First-principles data

When Ti on Mo's site in free-standing monolayer MoS2 (2H) under 2% biaxial compression is calculated with DFT-HSE06 (remark: not checked against measurements), the formation energy when neutral (from hcp Ti and bcc Mo) is 0.25 eV. We ran DFT-HSE06 on F_Se in free-standing monolayer 2H-WSe2 under 4% biaxial tensile strain (remark: a lower bound, as the guest's own compounds aren't counted; not checked against measurements) and found that its formation energy when neutral (W-rich, with F from F2 gas) is -0.89 eV and its formation energy when neutral (Se-rich, with F from F2 gas) is 0.01 eV.